Simulation summary

When Ti3NbN4 (Cmmm) is calculated with PET-OMAD-S (machine-learned potential) (remark: without LO-TO splitting), the highest phonon wavenumber at q = 0 (without LO–TO splitting) is 619 cm⁻¹. When GeSc2Se2Te2 (I-4m2, no. 119) ((001) in-plane biaxial strain of +0.75%) is calculated with PBEsol, the total energy per atom referenced to zero strain is 1.342 meV per atom and the average in-plane stress (tensile positive) is 1.167 GPa.